First-principles data

With DSH, we obtain for ZnGaNO (Pca2₁, no. 29) (+3% axial strain in the [100] direction) a calculated smallest direct gap of 3.019 eV.

With PET-OMat-S (machine-learned potential), we obtain for Co5Ni2Si2Ge2 (P3m1) (remark: without LO-TO splitting) a highest zone-center phonon of 397 cm⁻¹.